Simulation summary

Compound  Symmetry  Functional  Result
ordered Tl2Te0.5Se2.5  #87  r²SCAN+rVV10  zz component of the Tl electric-field-gradient tensor in its principal axis system -7.33 ×10²¹ V/m²; asymmetry parameter of the electric field gradient at Tl 0.99; zz component of the Te electric-field-gradient tensor in its principal axis system -21.7 ×10²¹ V/m²; asymmetry parameter of the electric field gradient at Te 0.00
lead titanium vanadium oxide (Pb2TiVO6)  #107  r²SCAN+U  zz component of the V electric-field-gradient tensor in its principal axis system 10.6 ×10²¹ V/m²; asymmetry parameter of the electric field gradient at V 0.00; unsigned quadrupole coupling constant (QCC) of V 13.4 MHz; position of the highest-frequency peak in the vanadium NQR spectrum 2.87 MHz
Ba2ZnH6  Fm-3m  DFT-r2SCAN  zz component of the Ba electric-field-gradient tensor in its principal axis system 0.00 ×10²¹ V/m²; zz component of the Zn electric-field-gradient tensor in its principal axis system 0.00 ×10²¹ V/m²; zz component of the H electric-field-gradient tensor in its principal axis system 0.17 ×10²¹ V/m²; asymmetry parameter of the electric field gradient at H 0.00; unsigned quadrupole coupling constant (QCC) of H 0.012 MHz; position of the highest-frequency peak in the hydrogen NQR spectrum 0.009 MHz
La3CuIn3 intermetallic  #12  DFT-r2SCAN  zz component of the Cu electric-field-gradient tensor in its principal axis system 2.79 ×10²¹ V/m²; asymmetry parameter of the electric field gradient at Cu 0.20; unsigned quadrupole coupling constant (QCC) of Cu 14.8 MHz; position of the highest-frequency peak in the copper NQR spectrum 7.46 MHz